At the MACE-MPA-0 (machine-learned potential) level, Zr₄Ta₂Si₃C₂ [C2, No. 5] shows an energy of mixing from Zr4Ta2C5 and Zr4Ta2Si5 in the C2/m structure of 190.5 meV/atom.